Q: What does EAM (force field) give for Al1 Ni6 Zr1 (space group P4/mmm, No. 123) (+3% biaxial strain in the (110) plane, other dimensions held)?
A: The strain-induced change in total energy is 17.64 meV/atom and the average in-plane stress (tensile positive) is 6.864 GPa.

Q: What does r2SCAN+D3(BJ) give for 3R-MoS₂ (space group R3m, No. 160) (+1% uniaxial strain along [0001])?
A: The strain-induced change in total energy is 0.121 meV/atom and the stress along the uniaxial loading direction (positive for tension) is 0.455 GPa.

Q: What does PBEsol+D3 give for Cs2 H4 Mg1 (space group I4/mmm, No. 139) (+2.4% biaxial strain in the (100) plane, other dimensions held)?
A: The strain-induced change in total energy is 2.959 meV/atom and the average in-plane stress (tensile positive) is 0.999 GPa.

Q: What does MACE-MPA-0 (machine-learned potential) give for Cr1 In1 O2 (space group R-3m, No. 166) (+0.5% biaxial strain in the (11-20) plane)?
A: The strain-induced change in total energy is 0.653 meV/atom and the average in-plane stress (tensile positive) is 1.531 GPa.